Computed values

A gain peak (mostly the rock of CH3 bonded to C) in the infrared difference spectrum (after less before, reacting groups only, field normal to the surface, 20 cm-1 line width) of the step O-H* + SiMe3(OEt) → O-SiMe2(OEt)* + CH4 on Q³ α-cristobalite SiO₂(101) surface (4.9 SiOH nm⁻²) (1.6 nm² cell) was studied in r2SCAN+rVV10 (remark: such values missed their lab check in r2SCAN+rVV10; the product may have lower forms), where its harmonic wavenumber equals 1123 cm-1.

Within DFT (PBEsol), the band of the Si-H stretch of SiH bonded to three Si (the lower in wavenumber of 2 such; one mode per cell) at the reacting site after the step GaCl3(g) → GaCl2* + Cl* (at two bonded surface atoms (bare Si and bare Si)) on Si(110) covered with hydrogen except at the reacting site (1.3 nm² cell) (remark: the product may have lower forms) is found to have a harmonic wavenumber of 2050 cm-1.

The band of the symmetric Si-C stretch of CH3 bonded to Si (one mode per cell) at the reacting site after the step S-H* + SiMe3(NMe2) → S-SiMe3* + HNMe2 on SH/H-terminated Ge(100)-(2×1) (one of each per dimer, all SH on the same side of the dimer row) (1.3 nm² cell) was studied in r2SCAN+rVV10 (remark: the product may have lower forms), where its harmonic wavenumber equals 632 cm-1 and its harmonic wavenumber with D in place of H equals 564 cm-1.

The band of the O-H stretch of OH bonded to two Hf (3 modes per cell) at the reacting site before the step O-H* + O-Hf(OH)3* → (O)2Hf(OH)2* + H2O (earlier: HfCl4 binds at O-H and loses Cl as HCl, then H2O replaces the grafted group's Cl with OH, releasing HCl (three times)) on hydroxylated monoclinic HfO2(-111), with 2.3 terminal OH and 2.3 bridging OH per nm² (1.3 nm² cell) was studied in r2SCAN+rVV10 (remark: such values missed their lab check in r2SCAN+rVV10), where its harmonic wavenumber (intensity-weighted mean) equals 3751 cm-1, its anharmonic wavenumber (Morse estimate) equals 3561 cm-1 and its harmonic wavenumber with D in place of H equals 2729 cm-1.